DFT results

A single silicon impurity atom in Ti3B4 (Immm) was studied in r2SCAN, where its solution enthalpy ΔH_sol of silicon equals -0.32 eV, its ΔH_sol(Si) at saturation equals 1.44 eV and its misfit volume of Si equals 8.3 Å³. A dilute Si solute in Hf3InN (Cmcm) was studied in r2SCAN, where its solution enthalpy ΔH_sol of silicon equals -1.41 eV, its ΔH_sol(Si) at saturation equals 0.64 eV and its misfit volume of Si equals -9.2 Å³. A single silicon impurity atom in Ti8CN2 (C2/m) was studied in r2SCAN, where its solution enthalpy ΔH_sol of silicon equals 0.86 eV, its ΔH_sol(Si) at saturation equals 3.00 eV and its misfit volume of Si equals 8.2 Å³. Within r2SCAN, a single silicon impurity atom in HfTiC2 (R-3m) is found to have a solution enthalpy ΔH_sol of silicon of 2.14 eV, a ΔH_sol(Si) at saturation of 2.76 eV and a misfit volume of Si of 11.2 Å³.